Computed values

## monoclinic indium gallium zinc oxide (InGaZnO4) (P2/m, no. 10), Pt_Ga, Ga and Zn ordered in rows, charge 0, spin 1/2, about Cs symmetry, nucleus: Zn with 4 O at 1.98 to 2.01 Å, 3.11 Å from the atom with the most spin, mean of 2 alike
HSE06 results
remark: the isotropic part lacks core polarization
smallest-magnitude principal value of the ⁶⁷Zn hyperfine tensor: -4.87 MHz
intermediate-magnitude principal value of the ⁶⁷Zn hyperfine tensor: -5.31 MHz
⁶⁷Zn A-tensor principal value (largest by magnitude): -7.46 MHz

## wurtzite ZnO (P63mc), Li on Zn's site next to a vacancy of Zn, charge -2, spin 1/2, about C1 symmetry, nucleus: Zn with 4 O at 1.93 to 1.99 Å, 3.48 Å from the atom with the most spin
HSE06 results
remark: the isotropic part lacks core polarization
smallest-magnitude principal value of the ⁶⁷Zn hyperfine tensor: -1.20 MHz
intermediate-magnitude principal value of the ⁶⁷Zn hyperfine tensor: -1.45 MHz
⁶⁷Zn A-tensor principal value (largest by magnitude): -1.50 MHz

## diamond cubic Si (Fd-3m), Ge on Si's site next to Zn on Si's site, charge 0, spin 1, about Cs symmetry, nucleus: Zn with 3 Si at 2.33 to 2.44 Å and 1 Ge at 2.50 Å, part of the defect, 2.5 Å from the atom with the most spin
HSE06 results
remark: the ground state is unsure; the isotropic part lacks core polarization
smallest-magnitude principal value of the ⁶⁷Zn hyperfine tensor: -12.3 MHz
intermediate-magnitude principal value of the ⁶⁷Zn hyperfine tensor: -13.2 MHz
⁶⁷Zn A-tensor principal value (largest by magnitude): -28.0 MHz